First-principles data

Cleavage fracture on a (0001) plane decorated with Te_Ru substitutional defects in Ru (space group P63/mmc) (tellurium sheet concentration 3.95/nm², equivalent to 1 in every 4 primitive planar cells, neutral supercell, split at an interlayer distance of 2.13 Å) was studied in r2SCAN+rVV10 on r2SCAN geometries (remark: the same calculation in r2SCAN missed its lab check), where its E_seg per Te atom (bulk → relaxed cleavage surface, negative values weaken cohesion) equals -2.97 eV and its relative shift of the relaxed separation work from the pure-crystal value equals -28.8 %.